DFT results

IrCu$_8$ [I4/mmm]; r2SCAN meta-GGA; mean atomic volume: 11.8 Å^3/atom
VCrIr$_3$Mn$_3$ [P$\bar{6}$m2], +1% strain applied along the [11$\bar{2}$0] axis; DFT (PBEsol); lattice parameter a: 5.247 Å; lattice parameter c: 4.107 Å; ρ: 14.23 g/cm3; mean distance to the closest neighbouring atom: 2.530 Å; minimum distance from Cr to its nearest neighbors: 2.507 Å; maximum first-shell bond length around chromium: 2.649 Å
ordered Ga$_{0.2}$Al$_{0.8}$N [I4/m], +0.5% strain applied along the [001] axis; r2SCAN meta-GGA; total energy per atom referenced to zero strain: 0.192 meV per atom; uniaxial stress (tension positive): 1.663 GPa
Ga$_2$Al$_4$P$_3$Sb$_3$ [P$\bar{4}$m2]; SOGGA; calculated lowest direct bandgap: 0.319 eV
BaCd$_3$Te$_4$ [P4/mmm], cell parameters taken from BaCa$_3$Te$_4$; TASK; average DOS within approximately ±0.2 eV of the Fermi level: 0.325 states/eV per atom
Rh$_2$NiSb [I4/mmm]; HSE06 hybrid DFT; E$_f$: -0.54 eV/atom
Zr$_6$C$_2$B [P$\bar{3}$1m]; MACE-MPA-0 (machine-learned potential); mean atomic volume: 17.7 Å^3/atom
Cu2GeTe3 [Imm2], -1% biaxial strain in the (010) plane; DFT (PBEsol) (remark: without LO-TO splitting); highest-frequency Γ mode without LO–TO splitting: 219 cm-1